According to PBEsol, a substitutional Mo impurity at the Ta site (site 2 of 4) in Ta4Nb4AsP7 (space group Cm) (site fraction 1/8) has a substitution energy of 0.6 eV.